Compound & Space group & System & Functional & Remark & Result \\
\hline
ordered Hf$_{0.5}$Zr$_{0.5}$O$_{2}$ & No. 2 & Cr$_\text{i}$, atomically ordered alloy & r2SCAN & - & Q$_{Bader}$(Cr), q = +5 2.08 e; Q$_{Bader}$(Cr), q = +4 1.93 e; Q$_{Bader}$(Cr), q = +3 1.74 e; Q$_{Bader}$(Cr), q = +2 1.38 e; Q$_{Bader}$(Cr), q = +1 1.11 e; Q$_{Bader}$(Cr), q = -3 0.27 e \\
PtAl2 & Fm-3m & Ta on Pt's site & RPBE on r2SCAN geometries & not checked against measurements & dissolution energy of Ta with elemental bulk Ta and Pt as reference states 4.84 eV \\
cubic WN & No. 221 & Sb$_\text{W}$, chemical potentials bounded by the elemental phases or spontaneous vacancy formation, competing compounds not considered & r2SCAN & not checked against measurements & solution energy of Sb under W-rich conditions, relative to bulk Sb 5.16 eV; solution energy of Sb under N-rich conditions, relative to bulk Sb 4.20 eV \\
gas-phase dissociative electron attachment e⁻ + Zr(allyl)Cl$_{3}$ → ZrCl$_{3}$⁻ + allyl & - & - & CCSD(T)//ωB97X-D3(BJ) & not checked against measurements; a ground state's spin is unsure & reaction threshold energy from thermochemistry at 0 K 1.33 eV \\
perfect crystal of L12 Al3Sc & - & 0 K tension perpendicular to (111), fixed in-plane lattice, zero shear, smallest oriented cell, no slip possible & PBEsol & not checked against measurements & ideal tensile strength (maximum normal stress) 16.3 GPa \\
the reaction Si2H6* → 2 SiH3* on Ni/Si-terminated NiSi(111) precovered with 2.6 PF3 per nm² & - & 1.16 nm² cell & RPBE//rev-vdW-DF2 & the surface itself rearranges; the layer rearranges into a higher form than its reference, and a lower one may exist; it binds differently on the clean surface & TS energy shift, covered minus clean surface, gas-referenced 0.52 eV \\
non-crystalline Ga-Zn oxide of metal composition Ga:Zn = 2:1 & - & O atom (bonded to 1 Ga and 2 Zn; 3.19 Å from the defect) at an O vacancy (charge 0; the missing O was bonded to 3 Ga; nearest metals Ga at 1.3 Å, Ga at 1.8 Å, Ga at 2.9 Å, Zn at 3.4 Å and Ga at 3.5 Å) & HSE06 on r2SCAN geometries & such values missed their lab check; a learned potential made the glass; includes a lasting rearrangement of the glass & ¹⁷O quadrupolar coupling constant C_Q 4.12 MHz \\
excess fluorine atom in a-Hf$_{41}$Si$_{11}$N$_{48}$ & - & over-barrier hopping only, averaged over simulation cells & PBEsol + harmonic transition-state theory on rescaled r2SCAN geometries and vibrations & not checked against measurements; a most stable site has a host atom moved to another place, and a lower one may have been missed; mostly host atoms move at a saddle, so the prefactor is poor; for H in metallic glasses such barriers are mostly above the measured ones; a learned potential made the glass; may be off by several orders of magnitude & decimal logarithm of diffusivity D in m²·s⁻¹ at T = 25 °C -49.1; decimal logarithm of diffusivity D in m²·s⁻¹ at T = 100 °C -40.6; decimal logarithm of diffusivity D in m²·s⁻¹ at T = 400 °C -25.5 \\
heavily germanium-doped BP (F-43m, 1.3×10²¹ dopant atoms/cm³ on 3.12% of the phosphorus sites) & - & non-SOC calculation, ordered array of neutral impurities, host at its undoped r2SCAN lattice constants & LAK on r2SCAN geometries & not checked against measurements & number of free holes per dopant atom 1 \\
Si/C co-substituted zinc-blende AlN with cation-site Si and anion-site C fractions of 2.08% and 2.08% respectively & - & σ = 0, single SQS configuration, Al$_{47}$SiCN$_{47}$ & HSE06 on r2SCAN+rVV10 geometries & not checked against measurements & relative energy (wurtzite phase = 0) 51.8 meV per formula unit \\
reaction Ru(CH2CHCH2)2(cod)(g) + 4 chd(g) → Ru(s) + 4 cyclo[CH2CH2CH2CH2CHCH](g) + 7/3 C6H6(g) & - & chd: 1,3-cyclohexadiene, cod: 1,5-cyclooctadiene & rev-vdW-DF2 & this method missed its lab check, putting depositions too far uphill & reaction energy (electronic) -5.04 eV; Gibbs free energy change at 200 °C for gaseous reactants and products each at 1 bar -5.88 eV; Gibbs free energy change at 300 °C for gaseous reactants and products each at 1 bar -6.07 eV; Gibbs free energy change at 400 °C for gaseous reactants and products each at 1 bar -6.25 eV \\
amorphous In-Ga-Zn oxide (In:Ga:Zn = 2:3:1) & - & 24 In atoms, defect-free, quenched sample 4 & r2SCAN with semicore states & such values missed their lab check, which had only other elements; a learned potential made the glass & mean absolute C_Q(¹¹⁵In) (all sites) 238 MHz; site-averaged magnitude of the ¹¹⁵In NMR quadrupolar coupling C_Q (17 sites with 5 O in the first coordination shell) 243 MHz; site-averaged magnitude of the ¹¹⁵In NMR quadrupolar coupling C_Q (6 sites with 6 O in the first coordination shell) 206 MHz \\
α-cristobalite SiO$_{2}$(101) slab bearing 4.9 single silanols (≡Si-OH) per square nanometer of surface & - & band of the bend of OH bonded to Hf and Si (the lower in wavenumber of 2 such; one mode per cell) at the reacting site before the step Hf-O-H* + GaMe3 → Hf-O-GaMe2* + CH4 (earlier: HfCl4 binds at O-H and loses Cl as HCl, then H2O replaces the grafted group's Cl with OH, releasing HCl (three times)), lateral cell size 1.6 nm² & r2SCAN+rVV10 & such values missed their lab check in r2SCAN+rVV10; less sure, as it couples to atoms that were held & harmonic wavenumber 521 cm^-1 \\
second transition state in the aqueous cleavage of the Ga-O bond of Ga(OH)$_{2}$(H$_{2}$O)-OSi(OH)$_{3}$ (a cluster model of Ga silicate) by HF & - & 3 further explicit waters, etchant at 1 mol/L, a path on which the metal first binds the new group; at this point: H transfer & ωB97M-V/SMD//B3LYP-D4 & - & bond order (Wiberg) of the Ga–O linkage to the departing fragment 0.45; IAO charge on the central Ga atom 1.36 e; charge of the departing O atom in the intrinsic atomic orbital basis -0.92 e \\
m-HfO$_{2}$ & - & vanadium at the Hf position, charge 0, spin 1/2, about C1 symmetry, nucleus: V with 7 O at 1.84 to 2.34 Å, part of the defect and with the most spin & r2SCAN on HSE06 geometries & not checked against measurements & vanadium-51 quadrupolar coupling C$_{Q}$ 9.74 MHz \\
otherwise H-covered Ge(001)-2×1 & - & reaction I* + H* → HI(g) (recombinative desorption) at facing atoms of two dimer rows (Ge-I and Ge-H), 2.56 nm² cell & HSE06-D3(BJ)//r2SCAN+rVV10 & not checked against measurements & ΔE$_{rxn}$ (separated products) 2.85 eV \\
gas-phase adduct of RuF5 with H2O2 preceding protonolysis to Ru(OOH)F4 and HF & - & 2S + 1 = 4 & PW6B95-D3(BJ)//ωB97X-D3(BJ) & not checked against measurements & relative enthalpy ΔH at 298 K (isolated reactants taken as zero) -61.2 kJ mol⁻¹ \\
Si-I & - & Au$_\text{Si}$–Mn$_\text{i}$ pair, charge -1, spin 5/2, about C3v symmetry, nucleus: Si with 4 Si at 2.36 to 2.44 Å and 1 Mn at 2.73 Å, 2.73 Å from the atom with the most spin, mean of 3 alike & PBEsol on HSE06 geometries & not a gapped ground state in this method; sensitive to the k-mesh; the isotropic part lacks core polarization & ²⁹Si Fermi contact term -0.95 MHz; ²⁹Si dipolar hyperfine coupling T (A∥ = a$_{iso}$ + 2T) -1.24 MHz \\
polar Pca2_1 HfO$_{2}$(001) slab between the (110) faces of two tungsten electrodes shorted together & - & 8 cation planes thick, bcc W strained to fit the film, abrupt single-domain model, polarization counted from cubic fluorite, with 1 O added for each outermost cation at its top interface, polarized toward the top interface & RPBE on r2SCAN+rVV10 geometries & not checked against measurements; includes any change in the interface's reconstruction & uncorrected reaction energy for adding oxygen to the stoichiometric interface from O$_{2}$ at 0 K -3.21 eV per O added \\
interstitial O atom in the vicinity of the a-Hf$_{0.5}$Zr$_{0.5}$O$_{2}$/a-SiO$_{2}$ interface & - & 5.8 Å from interface 2 in a-Hf$_{0.5}$Zr$_{0.5}$O$_{2}$, bonded to 2 O for q = +2 and to 1 Hf + 2 Zr for q = -2 & TASK & one site in one model; a metastable level in HSE06; the glass itself may hold the carrier; the defect moves or rebonds away from this site; not converged with the cell's size; its depth differs with its charge; the same calculation in HSE06 missed its lab check & -1/-2 CTL referenced to the VBM of amorphous Hf$_{0.5}$Zr$_{0.5}$O$_{2}$ 0.53 eV \\
conversion of Al(CH3CH(CH2)CH3)3* and RuF5* into Al(CH3CH(CH2)CH3)3F* and RuF4* on aluminum/ruthenium-terminated RuAl(110) & - & - & rev-vdW-DF2 & this method missed its lab check; close to its periodic image, so may depend on the cell's size; further bonds break past the saddle & E$_{act}$ vs. separately adsorbed reactants 0.39 eV \\
cleavage of hydrogen from surface-bound CH$_{3}$CH(CH$_{3}$)NH, with CH$_{3}$CH(CH$_{3}$)N and H both staying adsorbed, on Ni$_{2}$Al$_{3}$(10$\bar{1}$1) terminated by aluminum & - & - & optB88-vdW//rev-vdW-DF2 & not checked against measurements & reaction energy E$_{rxn}$, non-interacting separate adsorbates -0.12 eV \\
a-InGaZnO$_{4}$ surface at a coverage of 6.9 OH/nm² & - & band of the Ga-O stretch of O bonded to Ga and W (mixed with the W-O stretch of O bonded to Ga and W; one mode per cell) at the reacting site after the step O-H* + O-WF5* → (O)2WF4* + HF (earlier: WF6 binds at O-H and loses F as HF), lateral cell size 1.2 nm² & PBEsol & not checked against measurements; one small patch, and a learned potential made the glass; the product may have lower forms & integrated IR absorption intensity per cell, polarised along the surface normal 11 km/mol \\
amorphous In-Ga-Zn oxide (In:Ga:Zn = 1:4:1) & - & Ga atom (bonded to 4 O; 2.99 Å from the defect) at an O vacancy holding one H (charge +1; as H on metal; the missing O was bonded to 2 Ga and 1 Zn; nearest metals Zn at 1.6 Å, Ga at 1.7 Å, Ga at 3.1 Å, Ga at 3.1 Å and Ga at 3.3 Å) & HSE06 on r2SCAN geometries & such values missed their lab check; a learned potential made the glass & C_Q (e²qQ/h) of ⁷¹Ga 11.8 MHz \\